DFT results

Q: What does DFT (r2SCAN) give for the (221) surface of LaNi4Si [Cmmm] (no spin)?
A: The work function φ is 3.62 eV.

Q: What does DFT (r2SCAN) give for the (001) surface of Ti2NbTl [Cmcm]?
A: The work function φ is 4.29 eV.